First-principles data

[mBJ] orthorhombic CdHg3Se2Te2 [Cmm2]: calculated energy gap = 0.3 eV
[LDA (VWN)] orthorhombic AlInPBi [Pmm2]: calculated energy gap = 0.0 eV
[hybrid DFT (HSE06)] orthorhombic La5Si [Cmmm]: calculated energy gap = 0.0 eV
[hybrid DFT (HSE06)] orthorhombic Ca3NbN3 [Cmcm]: calculated energy gap = 1.2 eV
[HISS] tetragonal Al4AsO3 [I4/mmm]: calculated energy gap = 0.0 eV
[LDA (VWN)] Ni5SbTe2 [I4/mmm], at 2 GPa: calculated energy gap = 0.0 eV
[OFR2] rhombohedral Zr2N [R-3m]: calculated energy gap = 0.0 eV
[AM05] GaAlB3N5 [R3m]: calculated energy gap = 2.5 eV